{"formula": "W2ReC3", "sg": "P-6m2", "case": "(20-23) slab", "xc": "DFT (r2SCAN)", "γ_surf [J/m2]": 3.66}
{"formula": "In2SeS2", "sg": "P-3m1", "xc": "hybrid DFT (HSE06)", "remark": "or more", "minimum same-k energy spacing from the lowest conduction band to the next near the conduction band minimum in HSE06 [eV]": 3}